First-principles data

## amorphous Ta54Al36N10 (a-Ta54Al36N10), melt-quenched
DFT-PBEsol results
remark: a learned potential made the glass
shortest distance from N to the nearest N: 2.52 Å
shortest distance from N to the nearest Al: 1.90 Å
shortest distance from N to the nearest Ta: 2.02 Å
shortest distance from Al to the nearest Al: 2.45 Å
shortest distance from Al to the nearest Ta: 2.55 Å
shortest distance from Ta to the nearest Ta: 2.53 Å

## reaction of MoI4 with SiHCl3 to form Mo(SiCl3)I3 and HI in the gas phase
r²SCAN-D4//ωB97X-D3(BJ) (ωB97X-V for some structures) results
remark: not checked against measurements
activation enthalpy at 298 K (from separated reactants, triplet path): 114.0 kJ/mol

## amorphous mixed oxide of indium, gallium and zinc in the atomic proportions 1:3:2, metal with a share of the trapped electrons at interstitial H (charge -1; with two electrons trapped on metals)
LAK on r²SCAN geometries results
remark: such values missed their lab check; a learned potential made the glass; some sites include a lasting rearrangement of the glass; most sites are probably less stable than at charge +1
size of the quadrupole coupling C_Q of ⁷¹Ga (highest of 20 sites where that is Ga): 43.0 MHz
scatter (1σ) of the size of the quadrupole coupling C_Q of ⁷¹Ga (over 20 sites where that is Ga): 8.1 MHz

## Al2SiO5/GaN(0001) interface with a nearby oxygen vacancy, 3.3 Å into the amorphous Al2SiO5 from interface 1, the Ga face, (0001), of GaN against Al2SiO5, at a site bonded to 2 Al + 1 Si
DFT-r2SCAN results
remark: one site in one model; a metastable level in HSE06; the same calculation in HSE06 missed its lab check
transition level above valence band of GaN (+1/0): 1.27 eV

## amorphous mixed oxide of indium, gallium and zinc in the atomic proportions 1:3:6, O atom (neighbours Zn at 1.89 Å (which has 4 O), Zn at 1.91 Å (4 O), Ga at 2.15 Å (4 O), In at 2.44 Å (4 O); 3.12 Å from the defect) at an O vacancy holding one H (charge -1; as H on metal; the missing O was bonded to 1 In, 1 Ga and 2 Zn; nearest metals Zn at 1.9 Å, Zn at 2.0 Å, Ga at 2.0 Å, In at 2.2 Å and Zn at 2.8 Å)
LAK ΔSCF on r²SCAN geometries results
remark: not checked against measurements; a learned potential made the glass; it may ionize in a larger cell; metals trap two of the electrons, and in HSE06 such forms are almost never as stable as charge +1; without the cell's charged background, about 0.2 eV higher per unit of positive charge
core-level O 1s binding-energy shift (relative to its element's mean in the defect-free film): -1.34 eV

## AlAs:Zn (F-43m, N_Zn = 6.8×10²⁰ cm⁻³, 3.12% of Al sites), periodic array of neutral dopants, at the undoped r2SCAN lattice, no spin-orbit coupling
LAK on r²SCAN geometries results
remark: not checked against measurements
dopant scattering potential for holes (rms matrix element times cell volume, between states 0.55 Å⁻¹ apart and 0.17 eV from the band edge): 71 eV Å³

## bare GaAs(110), C atom (bonded to 3 H and N; one of 6 alike) of intact adsorbed HfCp(NMe2)3, coverage 0.74 per nm²
PBEsol ΔSCF on r²SCAN+rVV10 geometries results
remark: its lab check passed, but had no case like this
core-level C 1s binding energy (from the vacuum level of the adsorbate-free surface, calibrated to one measured line): 290.20 eV

## interstitial oxygen in amorphous indium gallium zinc oxide (In:Ga:Zn = 1:4:1), at a site where it rests at charge 0 as a peroxide ion, with O bonded to Ga at 1.92 Å, Ga at 1.95 Å, and O bonded to Ga at 2.03 Å, Zn at 2.06 Å
HISS results
remark: a learned potential made the glass; not checked against measurements, and a related check on crystals missed; a single hole may be bound too weakly; one site in one model; includes a lasting rearrangement of the glass
effective correlation energy U: -0.80 eV

## a-InZnO (In:Zn = 1:2), O atom (bonded to 2 In and 2 Zn; 3.96 Å from the defect) at an O vacancy with two H 4.1 and 4.2 Å away (charge 0; as two H on metals; the missing O was bonded to 4 In; the metals nearest to the vacant site are In at 2.3 Å, In at 2.6 Å, In at 2.6 Å, In at 2.8 Å and Zn at 3.0 Å)
DFT-r2SCAN results
remark: such values missed their lab check; a learned potential made the glass
quadrupole coupling C_Q of ¹⁷O: -2.47 MHz
field-gradient asymmetry η: 0.81

## initially adsorbate-free hexagonal La2O3(0001) bearing 5.8 adsorbed HBr per nm², 1.20 nm² cell
r²SCAN+rVV10 results
remark: a rebuilt layer, which a real surface needn't reach
mean Bader charge before the modification (surface O bonded to 1 H of the added atoms): -1.41 e
mean Bader charge after the modification (surface O bonded to 1 H of the added atoms): -1.35 e
mean length of the intact back bonds to La before the modification (surface O bonded to 1 H of the added atoms): 2.665 Å
mean length of the intact back bonds to La after the modification (surface O bonded to 1 H of the added atoms): 2.725 Å

## H in-diffusion at Co/Si-terminated CoSi2(110), 1.2 H atoms/nm², from its most stable site up to 2.15 Å deep to that 2.15 to 4.3 Å deep
BEEF-vdW on rescaled rev-vdW-DF2 geometries results
remark: not checked against measurements; not the effective barrier, as the route passes a lower minimum that would trap the atom
energy of the saddle point relative to the starting site (without zero-point energy): 0.21 eV

## amorphous InGaZnO4 with 6.9 OH per nm², band of the bend of OH bonded to Ga and In (mixed with the scissor of SiH2 bonded to two O; the 2nd highest in wavenumber of 5 such; one mode per cell) at the reacting site after the step O-SiH2(NEt2)* + H2O → O-SiH2(OH)* + HNEt2 (earlier: SiH2(NEt2)2 binds at O-H and loses NEt2 as HNEt2), 1.2 nm² cell
r²SCAN+rVV10 results
remark: such values missed their lab check in r2SCAN+rVV10; one small patch, and a learned potential made the glass; the product may have lower forms
harmonic wavenumber: 967 cm-1
harmonic wavenumber with D in place of H: 718 cm-1

## clean Al(111), C atom (in C6H14N; bonded to 3 H and C; one of 4 alike) of the adsorbed product of the step SiH3(NiPr2) → SiH3* + NiPr2*, coverage 0.91 per nm²
RPBE ΔSCF on r²SCAN+rVV10 geometries results
remark: its lab check passed, but had no case like this; the product may have lower forms
core-level C 1s binding energy (from the Fermi level, calibrated to one measured line): 284.65 eV

## ZnSe:In (F-43m, N_In = 3.4×10²⁰ cm⁻³, 1.56% of Zn sites), periodic array of neutral dopants, at the undoped r2SCAN lattice, no spin-orbit coupling
TASK on r²SCAN geometries results
remark: not checked against measurements
calculated band gap of the undoped host: 2.810 eV

## wurtzite AlN, Sc-for-Al substitution complexed with a N vacancy defect (ScAl–VN), charge 0, spin 1/2, about Cs symmetry, nucleus: N with 4 Al at 1.88 to 1.90 Å, 4.23 Å from the atom with the most spin, mean of 2 alike
DFT-HSE06 results
principal ¹⁴N hyperfine value (smallest in size): 2.76 MHz
principal ¹⁴N hyperfine value (middle in size): 2.86 MHz
principal ¹⁴N hyperfine value (largest in size): 4.33 MHz
core-polarization part of the isotropic ¹⁴N hyperfine coupling: -0.32 MHz

## fluorinated anatase TiO2(101), with 10.3 F per nm², ligand transfer F* + AlCl(CH3)2 → CH3* + AlFCl(CH3), which hands CH3 to a top Ti atom (originally bonded to 4 O and 2 F), 1.16 nm² cell
rev-vdW-DF2//r²SCAN+rVV10 results
remark: r2SCAN+rVV10 missed its lab check on barriers; a higher saddle may lie on the way; a more strongly bound state lies off this path; the path was followed in a higher electronic state
overall barrier (largest rise from any state to a later one, desorption included): 0.71 eV

## zincite (ZnO), P-for-O substitution (PO), net spin 0 μB at charge +5 and 1 μB at charge +4, in a metastable form at charge +5
HISS + one-dimensional multiphonon theory with HSE06 coupling results
remark: it has rearranged away from the named sites; the same atoms are lower as another defect; one charge is never the lowest (negative U); an unsure charge correction; from an extrapolated curve; near or past the s-wave limit, so it only shows fast capture; such values missed their lab check badly, and real capture can be far faster
direct multiphonon capture cross-section at 300 K (electron capture at charge +5): 2.3e-11 cm²

## vacancy-compensated Eu-doped ZrO2 in the antipolar Pbca structure, 12.5% Eu on cation sites, 3.12% V_O on O sites, stress-free, one quasi-random Zr28Eu4O62 cell
HSE06 on r²SCAN+rVV10 geometries results
remark: not checked against measurements; a more distorted form of the stress-free polar phase is lower; 4f levels left out
highest filled level relative to the polar Pca21 phase's (aligned at the anions): -0.03 eV
lowest empty level relative to the polar Pca21 phase's (aligned at the anions): 0.17 eV

## NH2_ads + O_ads → NH_ads + OH_ads on the Al-terminated D023-ZrAl3(110) surface
RPBE//rev-vdW-DF2 results
activation barrier from the separately adsorbed reactants: 1.45 eV

## in-layer Mn interstitial defect in free-standing ML 2H-MoTe2
rev-vdW-DF2 results
most stable charge with Fermi level in mid gap: 0.00 e

## SiF3-SiF3 as a silicon cluster model, Si-Si bond oxidized by H2O2(aq), 3 further explicit waters, etchant at 1 mol/L, multistep oxidation
ωB97M-V/SMD//B3LYP-D4 results
remark: this method missed its lab check
Gibbs energy of the reactant complex relative to the separated reactants (25 °C): -1.0 kJ/mol
Gibbs energy of the first intermediate relative to the separated reactants (adduct, 25 °C): 4.6 kJ/mol
Gibbs energy of the second intermediate relative to the separated reactants (adduct, 25 °C): -16.9 kJ/mol
Gibbs energy of the third transition state relative to the separated reactants (H transfer, 25 °C): -10.1 kJ/mol
Gibbs energy of the third intermediate relative to the separated reactants (adduct, 25 °C): -15.4 kJ/mol
Gibbs energy of the fourth intermediate relative to the separated reactants (adduct, 25 °C): -11.3 kJ/mol

## HfO2 (hafnium oxide) (#29), N-for-O substitution (NO), on the O site with 3 Hf neighbours at a mean 2.10 Å, net spin 0 μB at charge +1 and 1 μB at charge 0
DFT-r2SCAN results
remark: a lower electronic state was found; such energies were too low in their lab check
vertical emission energy if radiative (electron capture at charge +1): 0.08 eV
vertical photoionization energy (hole release from charge +1): 4.85 eV

## product complex of the gas-phase protolysis MgCp2 + HCl → MgCpCl + CpH, singlet
ωB97X-D3(BJ) results
entropy at 298 K and 1 bar relative to the separated reactants: -103.6 J/(mol K)
total Hirshfeld charge on the first reactant's atoms: 0.33 e

## reaction Rh(C2H4)(Cp)* → Rh(C2H4)* + (Cp)* on Rh(100)
harmonic transition-state theory on RPBE//rev-vdW-DF2 results
remark: a bond is so stretched that an adsorbate may be little more than its pieces; a pose with a barely broken bond is lower; the barrier may be far too high, as the path may not begin at the reactant's lowest pose
log10 of the forward rate constant in s⁻¹ (200 °C): 8.0
log10 of the forward rate constant in s⁻¹ (300 °C): 9.0
log10 of the forward rate constant in s⁻¹ (400 °C): 9.7

## rhombohedral perovskite LaAlO3, substitutional Bi impurity at the Al site, minimum-energy configuration at every charge state
DFT-HSE06 results
remark: rough, as the host's stress is far from linear; it may have changed its form; not checked against measurements
transition level above the valence band top at -2% biaxial strain in the (001) plane (+2/0): 3.131 eV
transition level above the valence band top at +1% strain under uniaxial stress along [100] (+2/0): 2.922 eV

## ferroelectric o-phase (Pca21) HfO2 (111) layer between two grounded Ru (0001) contacts, 6 cation planes thick, hcp Ru strained to fit the film, abrupt single-domain model, polarization counted from cubic fluorite, with 1/2 O added and 1/2 H added for each outermost cation at its top interface
PBEsol on r²SCAN+rVV10 geometries results
remark: not checked against measurements; such voltages were far off in lab checks, mostly with the wrong sign
built-in voltage (top electron barrier minus bottom, at zero displacement field): 0.18 V

## AlP:Sn (F-43m, N_Sn = 3.8×10²⁰ cm⁻³, 1.56% of Al sites), periodic array of neutral dopants, at the undoped r2SCAN lattice, no spin-orbit coupling
HSE06 on r²SCAN geometries results
remark: not checked against measurements
Fermi level above the conduction band edge: 0.237 eV

## bare Ru(0001), I atom (bonded to Ti, and to Ru of the surface; one of 2 alike) of intact adsorbed TiI4, coverage 0.99 per nm²
PBEsol ΔSCF on r²SCAN+rVV10 geometries results
remark: not checked against measurements; partly dissociated, with a bond stretched by over 18%; at best metastable, as a reacted form is lower
core-level I 3d5/2 binding-energy shift (relative to I bonded to Ti in gaseous titanium tetraiodide, after adding the adsorbate-free surface's work function): -1.33 eV

## Cu(hfac)(cod)(ads) → Cu(cyclo[CH2CH2CHCHCH2CHCHCH])(hfac)(ads) + H(ads) on Al-terminated θ-CuAl2(001) bearing 3.8 C2H5 per square nanometre, 1.83 nm² cell, cod: 1,5-cyclooctadiene, hfac: hexafluoroacetylacetonate
optB88-vdW//rev-vdW-DF2 results
remark: the same calculation in rev-vdW-DF2 missed its lab check on clean surfaces' barriers; the surface itself rearranges; the layer rearranges into a higher form than its reference, and a lower one may exist; it binds differently on the clean surface
energy of the transition state less that on the clean surface, both relative to the gas: 0.84 eV

## Ni3Si (nickel silicide) (#221), Sn in solid solution, rich limits set by the pure elements or spontaneous vacancies, ignoring other compounds
optB86b-vdW on r²SCAN geometries results
remark: the same calculation in r2SCAN missed its lab check; this route is in doubt
equilibrium activation energy of diffusion by Ni vacancies, from its most stable site (Ni-rich): 4.34 eV
equilibrium activation energy of diffusion by Ni vacancies, from its most stable site (Si-rich): 1.57 eV

## ZnSe (F-43m) with N on 6.25% of the Se sites (1.4×10²¹ cm⁻³), periodic array of neutral dopants, at the undoped r2SCAN lattice, no spin-orbit coupling
HSE06 on r²SCAN geometries results
remark: not checked against measurements
Fermi level below the valence band edge: 0.219 eV
Fermi level below the conduction band edge: 2.324 eV

## amorphous mixed oxide of indium, gallium and zinc in the atomic proportions 5:1:3, O atom (neighbours Zn at 1.93 Å (which has 4 O), Zn at 1.97 Å (4 O), Zn at 1.98 Å (4 O), In at 2.40 Å (5 O); 3.06 Å from the defect) at an O vacancy (charge 0; the missing O was bonded to 3 In and 1 Zn; nearest metals Zn at 1.7 Å, In at 2.0 Å, In at 2.2 Å, In at 2.8 Å and Zn at 3.0 Å)
LAK ΔSCF on r²SCAN geometries results
remark: not checked against measurements; a learned potential made the glass; it may ionize in a larger cell
core-level O 1s binding-energy shift (relative to its element's mean in the defect-free film): -0.50 eV